Computed values

crystal & system & functional & remark & nuclear quadrupole coupling constant C_Q of ⁶⁷Zn [MHz] \\
\hline
a-InGaZnO$_{4}$ at a low density of 5.24 g/cm³ & Zn atom (bonded to 4 O; 3.23 Å from the defect) at interstitial H (charge -1; as a hydroxyl; nearest metals Zn at 2.4 Å, Ga at 2.6 Å, In at 2.6 Å, In at 2.7 Å and Ga at 2.9 Å) & HSE06 on r2SCAN geometries & such values missed their lab check; a learned potential made the glass; metals trap two of the electrons, and in HSE06 such forms are almost never as stable as charge +1 & -13.4 \\